Simulation summary

Task: estimate the HISS result for a (0001)-oriented surface of PtPd3Bi8 (R-3, no. 148) (7.8 Å thick film).
Answer: theoretical VBM–CBM gap 0.00 eV

Q: What does HISS give for MnFeAu4Ag12 (P-1, no. 2)?
A: The theoretical VBM–CBM gap is 0.00 eV.

Q: What does HSEsol give for Hf2Si (dihafnium silicide) (P-62m, no. 189)?
A: The theoretical VBM–CBM gap is 0.00 eV.

Q: What does r2SCAN meta-GGA give for the (11-20) surface of La2IrAg (R-3m) (12.6 Å film)?
A: The theoretical VBM–CBM gap is 0.00 eV.

Task: estimate the HSE06+D3(BJ) result for ZrTiSe4 (P2/m, no. 10).
Answer: theoretical VBM–CBM gap 0.42 eV

Q: What does r2SCAN meta-GGA give for a (100)-oriented surface of NbSe4 (P4/mcc, no. 124) (5.9 Å thick film)?
A: The theoretical VBM–CBM gap is 0.00 eV.

Task: estimate the HSE06+D3(BJ) result for a 2D sheet of Sc2Bi2Sb2Te9 (Cm, no. 8) (1 ML).
Answer: theoretical VBM–CBM gap 1.39 eV

Task: estimate the HSE06 hybrid DFT result for a (010)-oriented surface of Ba2GeO2S2 (P2_1/m, no. 11) (9.2 Å thick film).
Answer: theoretical VBM–CBM gap 4.29 eV

Q: What does DFT (PBEsol) give for SiGeC2 (Cm, no. 8)?
A: The theoretical VBM–CBM gap is 1.93 eV.

Q: What does vdW-DF-cx give for the (100) surface of Y2Ni2Ga (Immm) (8.3 Å film)?
A: The theoretical VBM–CBM gap is 0.00 eV.

Q: What does rev-vdW-DF2 give for OsO2BrCl (Fmm2, no. 42) (remark: doubtful: it relaxed to a cell whose proportions differ from the given one's by over 8%)?
A: The theoretical VBM–CBM gap is 0.00 eV.

Task: estimate the DFT (PBEsol) result for the (110) surface of ZrCo2Al (Fm-3m) (6.4 Å film).
Answer: theoretical VBM–CBM gap 0.00 eV